r2SCAN gives Y5ScAl3 [P-62m] an Y 4d partial density of states at the Fermi level per eV per Y atom of 0.74, a Sc 3d partial density of states at the Fermi level per eV per Sc atom of 0.84 and an Al 3p partial density of states at the Fermi level per eV per Al atom of 0.20.